* MgZn4O5 in P3m1: r2SCAN meta-GGA maximum directional lattice thermal conductivity at 300 K from the Boltzmann transport equation with r2SCAN 35.90 W/(m K)
* Sr5CaO6 in C2/m: r2SCAN meta-GGA maximum directional lattice thermal conductivity at 300 K from the Boltzmann transport equation with r2SCAN 7.10 W/(m K)